DFT results

[PBEsol] CrMoCN (P-6m2, #187), at 2 GPa: dilatation ΔV/V = -0.534 %
[PBE] Sr3Nb2O8 (R-3m, #166): calculated minimum vertical band gap = 4.430 eV
[PBE] WCr3O8 (Pm, #6): electronic density of states near the Fermi level (within about 0.4 eV) = 0.327 states/eV per atom, degree of spin polarisation around E_F = 76.68 %, largest local magnetic moment (spin contribution) = 2.131 μB
[PBEsol] PbCdF4 (R-3m) (remark: doubtful: it includes the strain energy of another functional's geometry): E_f = -2.23 eV atom⁻¹
[MACE-MPA-0 (machine-learned potential)] GeSb (P6_3/mmc, #194): E_f = 0.17 eV atom⁻¹
[HSE06] Y2ZnO4 (R3m), -4.5% biaxial strain in the (11-20) plane: calculated band-gap energy = 3.76 eV
[LAK] zircon-type GdVO4, -2% biaxial strain in the (110) plane: largest local magnetic moment (spin contribution) = 6.701 μB
[GLLB-SC] scheelite-type ZrGeO4, +2.25% uniaxial strain along [001], other dimensions held: calculated band-gap energy = 6.72 eV
[PBEsol] B11 TiCu, at 10 GPa: lattice parameter along the a axis = 3.012 angstrom, lattice parameter c = 5.738 angstrom, crystal density = 7.106 g/cm^3, avg. NN distance r_NN = 2.515 angstrom, d_min(Cu–first shell) = 2.475 angstrom, maximum distance from Cu to its first-shell neighbors = 2.671 angstrom; vs experiment: TiCu (amorphous) at ambient pressure: density = 6.25 g/cm³; TiCu (γ, B11, P4/nmm) at ambient pressure: a = 3.107, c = 5.919 Å
[WC] NiAgIn (P6_3/mmc, #194) (remark: doubtful: it includes the strain energy of another functional's geometry): E_f = 0.14 eV atom⁻¹
[vdW-DF-cx] Pb2ZrNbO6 (Pmm2): electronic density of states near the Fermi level (within about 0.2 eV) = 0.395 states/eV per atom
[PBEsol] PbZn4S5 (R3m, #160): E_f = -0.69 eV atom⁻¹
[LDA] Ga2ScIn3N6 (C2): electron effective mass m* = 0.14 m_0
[PBE] YIn3N4 (Cmmm, #65), +1.5% biaxial strain in the (100) plane: atomic volume = 13.8 Å3/atom
[r²SCAN] KMn3TaO9 (Pmn2_1, #31): total magnetic moment per atom = 0.64 Bohr magnetons per atom
[PBE] ScGeGaTe4, sheet: electronic density of states near the Fermi level (within about 0.2 eV) = 0.369 states/eV per atom
[PBE] Pt3Cd3SnSb (Pm), -1% biaxial strain in the (100) plane: maximum distance from Sn to its first-shell neighbors = 2.768 angstrom, lattice strain Δd/d_0 of the (100) planes = 1.233 %
[r²SCAN] TaNbVN3 (P3m1, #156): lattice parameter along the a axis = 2.891 angstrom, lattice parameter c = 8.407 angstrom, crystal density = 10.01 g/cm^3, avg. NN distance r_NN = 2.162 angstrom
[PET-OMAD-S (machine-learned potential)] AlIn3O6 (R3), -2% biaxial strain in the (10-10) plane: atomic volume = 11.3 Å3/atom
[PBE+D3(BJ)] ordered In0.75Ga0.25Se0.75S0.25 (P3m1, #156), -1.6% biaxial strain in the (0001) plane: lattice parameter along the a axis = 3.863 angstrom, lattice parameter c = 16.48 angstrom, crystal density = 5.326 g/cm^3, avg. NN distance r_NN = 2.571 angstrom, d_min(S–first shell) = 2.531 angstrom, maximum distance from S to its first-shell neighbors = 2.531 angstrom
[r²SCAN] WMo2N3 (Cmc2_1, #36), at 10 GPa: maximum distance from N to its first-shell neighbors = 2.178 angstrom, dilatation ΔV/V = -2.492 %
[LDA] ordered TiTe1.5S0.5, free-standing 2D crystal (remark: doubtful: it includes the strain energy of another functional's geometry): E_f = -0.74 eV atom⁻¹
[PET-OMAD-S (machine-learned potential)] SnZnTe2 (I4/mcm, #140): E_f = 0.06 eV atom⁻¹
[SCAN] Hf2Si2SeS (P4mm) (remark: doubtful): Hill-averaged shear modulus G_H = 79.61 GPa, polycrystalline Young's modulus (Hill) = 194.8 GPa, C11 = 268.1 GPa, C12 = 73.60 GPa, C13 = 88.97 GPa, C33 = 112.3 GPa
[PBE+D3(BJ)] NaAuClI (Pmm2, #25): reciprocal of the direction-averaged inverse hole effective mass = 1.122 m_0
[rev-vdW-DF2] CoPt2NiSi4 (Pm, #6), at 6 GPa: electronic density of states near the Fermi level (within about 0.2 eV) = 0.286 states/eV per atom
[PBE+D3(BJ)] ordered MoS0.25Se1.75 (P3m1, #156): lattice parameter along the a axis = 3.261 angstrom, lattice parameter c = 25.29 angstrom, crystal density = 6.906 g/cm^3, avg. NN distance r_NN = 2.507 angstrom
[PBEsol] BiSbSTe2 (Pm): lattice parameter along the a axis = 7.257 angstrom, cell length b = 4.196 angstrom, lattice parameter c = 10.38 angstrom, crystal density = 6.715 g/cm^3, avg. NN distance r_NN = 2.826 angstrom, β (conventional cell) = 104.7 deg
[GFN1-xTB (tight binding)] In4NPAs2 (Pm, #6) (remark: without LO-TO splitting): highest optical phonon frequency at Γ = 397 cm-1
[LDA] ordered Mg0.5Hg0.5Sn0.5Ge0.5O3 (R3, #146) (remark: doubtful: it includes the strain energy of another functional's geometry): E_f = -1.79 eV atom⁻¹
[WC] KBaTi2O6 (P4/mmm, #123), +2.4% biaxial strain in the (001) plane: electronic density of states near the Fermi level (within about 0.2 eV) = 0.488 states/eV per atom
[MACE-MPA-0 (machine-learned potential)] ordered NiSi0.25Ge0.75 (Pm, #6): atomic volume = 13.3 Å3/atom